[r2SCAN+rVV10 with HSE06 band edges] P4/mmm TiAl(101) on Pna21 ZnGeN2(010) (remark: this method failed a lab check: a barrier's change between two metals on one substrate): electron Schottky barrier = 0.970 eV, hole Schottky barrier = 2.29 eV
[r2SCAN+rVV10 with HSE06 band edges] cubic TaN(100)/β-Zr₂N₂S(0001) (remark: this method failed a lab check: a barrier's change between two metals on one substrate): electron Schottky barrier = -0.104 eV, hole Schottky barrier = 1.54 eV
[r2SCAN+rVV10 with HSE06 band edges] fcc Cu(111)/cubic CaSe(100) (remark: this method failed a lab check: a barrier's change between two metals on one substrate): electron Schottky barrier = 0.869 eV, hole Schottky barrier = 1.98 eV
[r2SCAN+rVV10 with HSE06 band edges] cubic TiRu(110)/cubic Ge(100) (remark: this method failed a lab check: a barrier's change between two metals on one substrate): electron Schottky barrier = 0.612 eV, hole Schottky barrier = 0.0592 eV